Co substituting for Si at the coincidence interface of B20 CoSi(001) with Ta-terminated WC-type TaN(0001), interface area per antisite atom 1.54 nm², commensurate at 8:21 surface cells, 0° twist, TaN strains -0.5% / -1.5% by PBEsol (remark: the same calculation in r2SCAN missed its lab check; an idealized interface, with no sites tried inside the TaN; the interface was relaxed in a higher electronic state; the conductor would break within itself first) => Rice–Wang ΔW per antisite atom segregated to the TaN fracture surface (negative if embrittling) 2.14 eV